First-principles data

r2SCAN predicts that Mg2CuGa8 [Cmmm] has an a of 5.871 Å, a cell length b of 5.989 Å and a c of 10.84 Å.
r2SCAN gives a neutral Ta monovacancy (VTa) in 6H hexagonal perovskite Ta2SrBa3O9 (supercell of 30 atoms) (remark: doubtful: the cell, or its vacuum, may be too small for this result) a cell spin magnetic moment of 1 μ_B and a maximum spin magnetic moment on a single atom of 0.311 μ_B.
PBEsol gives the Ca-La-Ga compound Ca2LaGa6 [P6/mmm, no. 191] (remark: without LO-TO splitting) a highest phonon wavenumber at q = 0 (without LO–TO splitting) of 253 cm⁻¹.
PBEsol gives a (0001)-oriented surface of Ni-Au-In compound Ni3Au2In2 [R-3m, no. 166] (film 6.7 angstroms in thickness) a surface energy per unit area of 1.3 J/m^2.
r2SCAN gives a two-dimensional (2D) nanosheet of C3NH5Br [P-1, no. 2] (1L nanosheet) an E_vac − E_CBM of 3.0 eV.
r2SCAN gives Zn5SSe3Te [R3m, no. 160] an electron effective mass of 0.14 m0.
LDA predicts that the Sc-Zr-Co compound Sc2ZrCo3 [P4/mmm, no. 123] has a net spin moment of 0.0 μB/atom.
HSE06 gives neutral antisite S on the Se sublattice (SSe) in PtY8Se3S4 [R-3m, no. 166] (32-atom supercell, referenced to the pure elements) (remark: doubtful: it includes the strain energy of another functional's geometry) a ΔEf of -0.4 eV.